Computed values

BaCaAlO3Cl (space group No. 129); r2SCAN; G 47 GPa; elastic modulus 115 GPa